Within r²SCAN, hexagonal AlAuSc [P$\bar{6}$2c, no. 190] is found to have a states at the Fermi level per eV per atom of its element (Sc 3d) of 0.62, a states at the Fermi level per eV per atom of its element (Au 5d) of 0.059 and a states at the Fermi level per eV per atom of its element (Al 3p) of 0.28.